DFT results

Calculations on interstitial Fe in monoclinic HfO2 (P21/c) (net spin 3 μB at charge +3 and 4 μB at charge +2) with hybrid DFT (HSE06) (remark: a lower electronic state was found; such barriers missed their lab check, and real ones can be far lower) yield a Marcus barrier for conduction-band electron capture by the +3 charge state of 1.21 eV.
Calculations on a surface Co atom (bonded to 9 Co, and to Cl of the adsorbate; level with the adsorbate-free surface's top heavy atom; one of 11 alike) beside reacted SnCl4 (split into Sn (on Co) and 4 × Cl (on Co)) on adsorbate-free Co(0001) (surface concentration Γ = 1.19 nm⁻²) with RPBE ΔSCF on r²SCAN+rVV10 geometries (remark: its lab check passed, but had no case like this; other products may be lower; about the mean of a spin-split line) yield a Co 2p3/2 binding energy shift relative to the substrate peak of -0.21 eV.